In the lab, YAgTe2 (trigonal, CuScS2 type, P3m1) shows a density of 6.6 g/cm³ (X-ray). At the HSEsol level, YAgTe2 (space group R-3m) shows a calculated least direct gap of 2.37 eV, a density of 6.67 g/cm³ and an energy above competing phases of 72 meV/atom.

At the HSE06 hybrid DFT level, Pb2PaO4Cl (space group P4/mmm) shows a calculated least direct gap of 3.43 eV.

According to HSE06 hybrid DFT, ZrSi2S6 (space group C222) has a calculated least direct gap of 3.07 eV.

According to HSE06 hybrid DFT, Na2TlAs (space group Fm-3m) has a calculated least direct gap of 0.44 eV.

At the HSE06 hybrid DFT level, K3Y(BO3)2 (space group Pnnm) shows a calculated least direct gap of 4.87 eV.

At the HSE06 hybrid DFT level, BaThO3 (space group I4/mmm) shows a calculated least direct gap of 5.09 eV.

At the HSE06 hybrid DFT level, K3InP2 (space group Ibam) shows a calculated least direct gap of 1.56 eV.

According to r2SCAN+rVV10, CsSrI3 (space group Cmcm) has a calculated least direct gap of 4.30 eV.